DFT results

compound; symmetry; theory; remark; result
ordered Mg0.5Cd0.5O; #59; DFT (PBEsol); -; "hole effective mass (harmonic mean over directions) 1.293 mₑ; G_Hill 71.71 GPa; Young's modulus (Voigt–Reuss–Hill average) 185.6 GPa; isotropic Poisson ratio (VRH) 0.294; vL (polycrystal) 6.297 km/s"
ordered Cs0.5Rb0.5NaS; #99; DFT (r2SCAN); -; hole effective mass (harmonic mean over directions) 1.375 mₑ
Ba2PI; #160; TASK; doubtful; hole effective mass (harmonic mean over directions) 2.851 mₑ
Tl2HSBr; #99; DFT (PBEsol); -; hole effective mass (harmonic mean over directions) 0.291 mₑ
ZrPt3S8; P-3m1; BEEF-vdW; doubtful: it relaxed to a cell whose proportions differ from the given one's by over 8%; hole effective mass (harmonic mean over directions) 1.308 mₑ
ZnLuNO; Pmma; DFT (r2SCAN); -; hole effective mass (harmonic mean over directions) 0.694 mₑ
LaBiFeAlO6; #146; HSE03; not the ground state; "hole effective mass (harmonic mean over directions) 1.788 mₑ; maximum local spin moment 4.157 μ_B"
ordered In0.25Ga0.25Al0.5Sb0.25As0.75; #8; TASK; -; hole effective mass (harmonic mean over directions) 0.195 mₑ
HfSeH2; #107; LDA+SOC; -; hole effective mass (harmonic mean over directions) 0.332 mₑ
AgMg2GaS4; #121; mBJ; -; hole effective mass (harmonic mean over directions) 2.507 mₑ
AgIn4AlTe8; P-42m; mBEEF; doubtful; hole effective mass (harmonic mean over directions) 0.884 mₑ
ordered Ga0.5Al0.5As0.5P0.25Sb0.25; #3; DFT (r2SCAN); -; "hole effective mass (harmonic mean over directions) 0.193 mₑ; maximum phonon frequency at Γ (simulation cell) 391.6 cm^-1; excess enthalpy over a mechanical mixture of Cmm2 Ga2Al2As3Sb and Cmm2 Ga2Al2P3Sb 2.764 meV/atom"
MgZn2Sc2O6; #160; DFT (PBEsol); -; "hole effective mass (harmonic mean over directions) 1.078 mₑ; G_Hill 52.99 GPa; Young's modulus (Voigt–Reuss–Hill average) 142.1 GPa; elastic modulus C11 241.1 GPa; elastic modulus C12 143.8 GPa"
LiNbRhGa; #216; DFT (PBEsol); -; "hole effective mass (harmonic mean over directions) 0.255 mₑ; G_Hill 82.75 GPa; Young's modulus (Voigt–Reuss–Hill average) 213.2 GPa; elastic modulus C11 229.7 GPa; elastic modulus C12 137.2 GPa"
K2CdFCl3; #71; r2SCAN+D3(BJ); -; "hole effective mass (harmonic mean over directions) 0.939 mₑ; maximum phonon frequency at Γ (simulation cell) 438.0 cm^-1"
NaLi2AgI4; #121; r2SCAN+D4; -; hole effective mass (harmonic mean over directions) 1.083 mₑ
Sc2Se3; #167; OFR2; -; hole effective mass (harmonic mean over directions) 0.323 mₑ
NaBiF6; #148; PBEsol+D3(BJ); doubtful; hole effective mass (harmonic mean over directions) 7.772 mₑ
Cs2ZnI3Cl; #71; HLE17; doubtful; hole effective mass (harmonic mean over directions) 5.234 mₑ
CsSnSb; #160; DFT (r2SCAN); -; hole effective mass (harmonic mean over directions) 0.262 mₑ
ordered Cd0.75Hg0.25S0.25Se0.25Te0.5; #8; DFT (r2SCAN); -; "hole effective mass (harmonic mean over directions) 0.164 mₑ; maximum phonon frequency at Γ (simulation cell) 246.0 cm^-1; excess enthalpy over a mechanical mixture of P-42m Cd4SSeTe2 and P-42m Hg4SSeTe2 2.294 meV/atom"
Ag2ZnSiTe4; #82; DFT (PBEsol); -; "hole effective mass (harmonic mean over directions) 0.158 mₑ; G_Hill 18.06 GPa; Young's modulus (Voigt–Reuss–Hill average) 48.44 GPa; elastic modulus C11 67.88 GPa; elastic modulus C12 42.85 GPa"
BaSrMgMoO6; #216; r2SCAN+D3(BJ); doubtful; hole effective mass (harmonic mean over directions) 1.485 mₑ
AgCuCdGeSeS3; P1; DFT (r2SCAN); -; "hole effective mass (harmonic mean over directions) 0.313 mₑ; maximum phonon frequency at Γ (simulation cell) 361.0 cm^-1; excess enthalpy over a mechanical mixture of I-4 AgCuCdGeSe4 and I-4 AgCuCdGeS4 2.365 meV/atom"
KBa2O6At; #148; DFT (r2SCAN); -; hole effective mass (harmonic mean over directions) 2.267 mₑ
LaScCu2O2Te2; P4mm; TASK; doubtful; hole effective mass (harmonic mean over directions) 0.472 mₑ
CsZnTlCl4; #107; DFT (r2SCAN); -; hole effective mass (harmonic mean over directions) 1.916 mₑ
InGaAlVAs4; Pm; LMBJ; doubtful; hole effective mass (harmonic mean over directions) 0.659 mₑ
CdIn2GeO6; #148; DFT (r2SCAN); -; "hole effective mass (harmonic mean over directions) 1.627 mₑ; G_Hill 69.39 GPa; Young's modulus (Voigt–Reuss–Hill average) 180.8 GPa; elastic modulus C11 299.9 GPa; elastic modulus C12 141.5 GPa"
WMo2S4Te2; Cm; AK13; -; hole effective mass (harmonic mean over directions) 1.056 mₑ
ordered Ba0.5Sr0.5Al2O4; #162; DFT (LDA); -; hole effective mass (harmonic mean over directions) 2.034 mₑ
GaAl2B2P5; #160; DFT (LDA); -; hole effective mass (harmonic mean over directions) 0.338 mₑ